DFT results

DFT (LDA) run on CoRh2Se6, film, in (100) orientation,, ca. 9 Å thick, in the ordered crystal's own setting, outermost Se sites occupied by Te finished: E_vac − E_F = 4.8 eV
DFT-PBEsol run on AuNiPd2 (1 1 0) (P4/mmm), 3.9 Å thin film finished: E_vac − E_F = 5.3 eV
r2SCAN+D3(BJ)-ATM run on Cu2Nb (11-20) (P6/mmm), 10.6 Å thin film finished: E_vac − E_F = 4.8 eV
DFT-PBEsol run on HfAgCuIn (F-43m), (110) surface, 9.2 Å film finished: E_vac − E_F = 4.6 eV
rMS-RPBEl run on AgPt (0 1 0) (Pmmn), 9.4 Å thin film (remark: doubtful: the cells may differ in a second way, such as a distortion that only some of them made, so their differences needn't come from the stated change) finished: E_vac − E_F = 4.9 eV
hybrid DFT (HSE06) run on InAuSc (10-10) (P-62m), 4.4 Å thin film finished: E_vac − E_F = 4.0 eV
r2SCAN+D3(BJ)-ATM run on Al3CuY2 (11-20) (P3m1), 6.6 Å thin film finished: E_vac − E_F = 3.9 eV
DFT-PBEsol run on Pt8Pd, (110) film, about 12 Å thick ({100} on the underlying cubic axes) finished: E_vac − E_F = 5.8 eV